Simulation summary

surface reaction RuO* → Ru* + O* on the Al/Ru-terminated RuAl(110) surface by rev-vdW-DF2 -> Ru-O distance in the transition state (breaking bond) 2.17 Å, magnitude of the transition state's imaginary frequency (rigid slab) 98 cm-1, net Bader charge on the adsorbate in the transition state -1.54 e, zero-point correction to the forward barrier -0.02 eV